Computed values

Compound, System, Method, Remark, Maximum Gibbs energy rise from the reactants or any minimum to a later transition state at 25 °C [kJ mol⁻¹], log10(k_Eyring/s⁻¹) per bond at 25 °C with 1 mol/L etchant
H3O⁺-assisted hydrolysis of Y(OH)2(H2O)–OY(OH)2(H2O) (a cluster mimicking Y2O3) at the Y–O bond in water, hydrolysis in 1 M etchant with 3 extra explicit solvent waters, LC-ωPBE-D3(BJ)/SMD//B3LYP-D4, "this method missed its lab check; the metal has fewer neighbors than in many solids, so may react far more easily than its film; the metal may hold too few waters; ωB97M-V's barriers on metals are below measured ones; forms with a further bridge, which can be much lower, were left out", 38.5, 6.0
hydrolytic cleavage of the titanium–oxygen bond of the TiO2 model compound Ti(OH)3-OTi(OH)3 facilitated by aqueous NH3, hydrolysis in 1 M etchant with 3 extra explicit solvent waters, r2SCAN-D4/SMD//B3LYP-D4, "this method missed its lab check; B3LYP-D4 and ωB97M-V disagree, so the saddle may be misplaced; the metal has fewer neighbors than in many solids, so may react far more easily than its film; the metal may hold too few waters; ωB97M-V's barriers on metals are below measured ones; forms with a further bridge, which can be much lower, were left out", 33.9, 6.8